Calculated properties

Compound	Space group	Case	Theory	Remark	Result
Pd2PtAu	P4/mmm, No. 123	-	PBEsol+SOC	-	softest optical mode frequency at q = 0 (negative if unstable) 77.46 1/cm
RbMgTeI	P3m1, No. 156	-	LDA	-	formation energy -1.23 eV per atom
HfTi3C2N2	Pmmm, No. 47	-	PBEsol	-	formation energy -1.43 eV per atom
YPdRhGe2	I-4m2, No. 119	-	r2SCAN	-	density of states N(E) averaged over approximately EF ± 0.2 eV 0.623 states/eV per atom; Drude ħω_p (rms average over x, y and z) 3.748 eV; ħω_p,ab 3.042 eV; bare c-axis plasma frequency ωp,c 4.862 eV; direction-averaged resistivity scaling figure of merit (ρ0λ) 18.70 10⁻¹⁶ Ω m²; ρλ figure of merit for basal-plane transport 22.91 10⁻¹⁶ Ω m²
Ga7AlSb8	R3m, No. 160	-	PBEsol	without LO-TO splitting	highest optical phonon frequency at Γ 321 1/cm
KBiF4	P4/mmm, No. 123	-	LDA	doubtful	hole effective mass mh* harmonically averaged over directions 2.401 m_0
In4GaP2As3	R3m, No. 160	-	PET-OMat-S (machine-learned potential)	-	volume 27.2 Å³ per atom
GaSb3Se4Te2	R3m, No. 160	+0.8% equibiaxial strain in (0001)	r²SCAN+rVV10	doubtful: the gap is so narrow that the bands may be crossed or inverted	calculated energy gap 0.02 eV
MgB2C2	Pnnm, No. 58	pressure: 20 GPa	GLLB-SC	-	calculated energy gap 1.68 eV
BaMg4Ge2Si	P4/mmm, No. 123	-	PBEsol	-	elastic modulus C33 94.04 GPa; elastic modulus C44 44.49 GPa; Poisson's ratio (Hill) 0.189; polycrystalline longitudinal sound velocity 5.338 km/s; polycrystalline shear wave velocity 3.305 km/s; ΘD (elastic) 382.3 K
MnCo2Ga3	P4/mmm	-3.6% biaxial strain in the (110) plane, other dimensions held	PBEsol	-	softest optical mode frequency at q = 0 (negative if unstable) 125.0 1/cm
Ga3Al2P2Sb3	R3m, No. 160	+0.5% equibiaxial strain in (0001)	LDA	doubtful: the gap is so narrow that the bands may be crossed or inverted	calculated min. direct gap 0.102 eV
Cu2HgSnSeS2Te	Cm, No. 8	-	PBEsol	-	calculated energy gap 0.00 eV
hexagonal ZrO	P-62m	-	SevenNet-0 (machine-learned potential)	-	formation energy -2.50 eV per atom
thiophosphoryl fluoride	Pmn2_1, No. 31	pressure: 0.5 GPa	HSE06+D3	-	calculated min. direct gap 6.162 eV
LaTiAs2	R-3m, No. 166	-	r2SCAN	-	density 6.175 g cm⁻³; average distance from each atom to its closest neighbor 2.754 Å; unit-cell edge length a 3.980 Å; c-axis lattice parameter 19.80 Å; avg. NN distance at the Ti site (6 neighbors) 2.669 Å
ScPtCu	Cmcm, No. 63	-	PET-OMat-S (machine-learned potential)	without LO-TO splitting	highest optical phonon frequency at Γ 255 1/cm
Cu3Ge	Pm-3m	-	LDA	-	K0 162 GPa
SmOBr	P4/nmm	-	GAM	-	net magnetic moment μ 1.67 μB per atom
SrMg2InGe	I4mm	-	PBEsol	-	formation energy -0.41 eV per atom
Cs2KMoCl6	Fm-3m, No. 225	-	MACE-MPA-0 (machine-learned potential)	-	volume 33.6 Å³ per atom
CsAgMgTe2	I-4m2	-	MS2	-	calculated min. direct gap 2.017 eV
TiAg3	P6_3/mmc, No. 194	-1% equibiaxial strain in (0001)	optB88-vdW	-	net magnetic moment μ 0.27 μB per atom
K5AuSb2	R-3m, No. 166	-	PBEsol	doubtful	⟨ε∞⟩ 7.016; isotropically averaged refractive index n(λ → ∞) 2.649
La2Pb2S3OCl2	Pm	-	SevenNet-0+D3(BJ) (machine-learned potential)	-	K0 20 GPa
ZrTi2AgIn2	I4/mmm, No. 139	-	PET-OMat-S (machine-learned potential)	-	softest optical mode frequency at q = 0 (negative if unstable) 70.29 1/cm
Hf2Nb4CN5	P3m1, No. 156	-	PBEsol	-	formation energy -1.30 eV per atom
CsAuSe3	C2/c, No. 15	+2.4% shear, axes [001] and [010]	DD-r²SCANH	-	calculated min. direct gap 1.997 eV
ScGa2AlN4	P3m1, No. 156	-	r2SCAN	-	unit-cell edge length a 3.241 Å; c-axis lattice parameter 10.48 Å; density 4.657 g cm⁻³; average distance from each atom to its closest neighbor 1.948 Å; distance from nitrogen to the closest atom in its first coordination shell 1.875 Å; d_max from N to its first coordination shell 2.145 Å
NbSi2C3	Imm2	-	HSE06	-	K0 216 GPa
Rb2Li2SeTe	P4mm, No. 99	-	PBEsol	-	K0 22 GPa
calcium peroxide	Cmcm, No. 63	-	OFR2	-	calculated energy gap 2.30 eV